{"formula": "orthorhombic CaBr2 (010)/cubic SrTiO3 (110) interface", "xc": "r2SCAN+rVV10 with HSE06 band edges", "hole barrier from CaBr2 into SrTiO3 [eV]": 0.551, "electron barrier from SrTiO3 into CaBr2 [eV]": 3.10}
{"formula": "amorphous B0.8Ba0.2O1.4 on 4H-SiC", "xc": "r2SCAN with hybrid band edges", "remark": "a learned potential made the glass; this method failed a lab check: barrier for electrons", "CBO (B0.8Ba0.2O1.4 relative to 4H-SiC) [eV]": 2.08}
{"formula": "film of tetragonal Ga2AsP (100) [zincblende (110)] on tetragonal AlInP2 (100) [zincblende (110)]", "xc": "r2SCAN+rVV10", "work of separation W_sep [J/m2]": 2.10, "shortest interfacial contact distance [Å]": 2.36, "potential step due to the interface dipole [eV]": -0.000491}
{"formula": "P-6m2 MoC(10-10) on F-43m GaSb(100)", "xc": "r2SCAN+rVV10 with HSE06 band edges", "remark": "this method failed a lab check: a barrier's change between two metals on one substrate", "electron injection barrier [eV]": 0.571, "hole injection barrier [eV]": 0.0432}